DFT results

interfacial Nb in the Rh(111)/Ta-TaN(0001) coincidence interface (Ta-terminated TaN, WC structure type), one solute atom per 1.00 nm², with TaN strained 1.5% and 1.5% to fit a 16:13 surface-cell match at 13.9° rotation by RPBE (remark: the same calculation in r2SCAN missed its lab check; an idealized interface, with no sites tried inside the TaN; the conductor would break within itself first) → Rice-Wang strengthening energy per solute atom (positive = strengthening, negative = embrittling), solute remaining on the Rh surface -0.43 eV
RhAl (CsCl prototype), Σ5 (310)[001] symmetric tilt GB, Ge on Rh site, one solute per 0.84 nm² of boundary area by RPBE (remark: not checked against measurements) → change in Griffith work of interfacial separation per solute atom (Rice-Wang, negative if embrittling), solute at the energetically preferred site on either fracture surface -2.00 eV
fcc Al Σ11 (113)[11̄0] symmetric tilt grain boundary containing Zr solute, one solute per 0.93 nm² of boundary area by DFT-PBEsol (remark: only its sign in r2SCAN was checked against measurements; may depend on the cell's size) → change in Griffith work of interfacial separation per solute atom (Rice-Wang, negative if embrittling), solute at the energetically preferred site on either fracture surface 0.44 eV
Ti-site Ag at the (113) twin boundary in the C54 phase of TiSi₂, 1 solute atom per 0.72 nm², axes chosen with a < b < c by DFT (r2SCAN) (remark: not checked against measurements; may depend strongly on the coverage; the fracture surfaces are metastable) → change in Griffith work of interfacial separation per solute atom (Rice-Wang, negative if embrittling), solute at the energetically preferred site on either fracture surface -1.31 eV, change in work of separation per unit area (solute at its most stable site on either fracture surface) -0.29 J m-2, solute segregation energy to the free surface of TiSi₂, substitutional bulk reference, most favourable site on either fracture surface (negative favours segregation) -2.92 eV
S at the Σ9 (114)[1-10] symmetric tilt grain boundary in bcc W, one solute atom per 0.85 nm² by RPBE (remark: only its sign in r2SCAN was checked against measurements) → Rice-Wang change in work of separation per solute atom, solute left in its as-cleaved position (negative if embrittling) -2.01 eV
Pd at the fcc Cu Σ7 (321)[1̄11] symmetric tilt GB, one solute per 0.96 nm² of boundary area by RPBE (remark: only its sign in r2SCAN was checked against measurements) → change in Griffith work of interfacial separation per solute atom (Rice-Wang, negative if embrittling), solute at the energetically preferred site on either fracture surface 0.14 eV
Si substitution for Hf at the (1̄11) twin boundary in m-HfO₂, q = 0, 1 solute atom per 1.32 nm² by DFT (r2SCAN) (remark: not checked against measurements) → Rice-Wang change in work of separation per solute atom, solute left in its as-cleaved position (negative if embrittling) 2.63 eV, change in the Griffith work of interfacial separation due to the solute (solute left at the site where cleavage finds it) 0.32 J m-2, free-surface segregation energy ΔE_seg^FS in HfO₂, relative to the solute on a substitutional bulk site, with the solute where cleavage leaves it (negative = segregation favored) 1.16 eV
interstitial B at the Σ5 (210)[001] symmetric tilt grain boundary in fluorite NiSi2, one solute atom per 1.30 nm² by DFT-PBEsol (remark: not checked against measurements; may depend strongly on the coverage; the cut leaves faces that lie above the crystal's plain ones) → change in Griffith work of interfacial separation per solute atom (Rice-Wang, negative if embrittling), solute at the energetically preferred site on either fracture surface -0.11 eV
Mo in the symmetric tilt Σ3(111)/[11̄0] GB of fcc Ir, one solute per 0.77 nm² of boundary area by RPBE (remark: only its sign in r2SCAN was checked against measurements) → change in Griffith work of interfacial separation per solute atom (Rice-Wang, negative if embrittling), solute at the energetically preferred site on either fracture surface -0.23 eV
Mg substituting for Ru at the Σ3 (111)[1-10] symmetric tilt grain boundary in CsCl-type RuAl, one solute atom per 0.62 nm² by DFT-PBEsol (remark: not checked against measurements; the fracture surfaces are metastable) → change in Griffith work of interfacial separation per solute atom (Rice-Wang, negative if embrittling), solute at the energetically preferred site on either fracture surface -2.87 eV
substitutional Al on a Si site at the tetragonal MoSi₂(110)/bcc Ta(110) coincidence interface, A = 1.06 nm² per solute, coincidence lattice of 3:7 surface meshes, azimuthal rotation 24.7°, Ta strained by 1.4% and -3.1% by DFT (r2SCAN) (remark: this method missed its lab check; an idealized interface, with no sites tried inside the Ta; the conductor would break within itself first) → Rice-Wang change in work of separation per solute atom, solute on the MoSi₂ fracture surface (negative if embrittling) -0.43 eV, ΔW_sep/A, solute on the MoSi₂ fracture surface -0.06 J m-2
Pd atom at the [12̄10]-axis symmetric tilt grain boundary on the (202̄1) plane of hcp Ru, one solute per 0.72 nm² of boundary area by DFT (r2SCAN) (remark: only its sign was checked against measurements; the host has moments that may be an artifact) → change in Griffith work of interfacial separation per solute atom (Rice-Wang, negative if embrittling), solute at the energetically preferred site on either fracture surface -0.55 eV, change in work of separation per unit area (solute at its most stable site on either fracture surface) -0.12 J m-2